Calculated properties

## NaSbSeTe (R3m)
r2SCAN meta-GGA results
formation energy: -0.63 eV per atom

## MAX-phase CGaV₂
r2SCAN meta-GGA results
formation energy: -0.62 eV per atom

## Al₂GaS₃ (C2/m)
SevenNet-0+D3(BJ) (machine-learned potential) results
formation energy: -0.82 eV per atom

## Y2ZnIn (Fm-3m)
RPA@r²SCAN results
formation energy: -0.52 eV per atom

## InPSeZn (R3m)
DFT (PBEsol) results
formation energy: -0.43 eV per atom

## BiKSTe (Cm)
DFT (PBEsol) results
formation energy: -0.61 eV per atom

## LaCsSe2 (R-3m)
r2SCAN meta-GGA results
formation energy: -2.10 eV per atom

## Bi2RuTiO6 (R-3m)
AM05 results
remark: doubtful: it includes the strain energy of another functional's geometry
formation energy: -1.59 eV per atom